Computed values

## MoBe4C3 in P6_3/mmc, No. 194
r2SCAN results
heat of formation: -0.26 eV per atom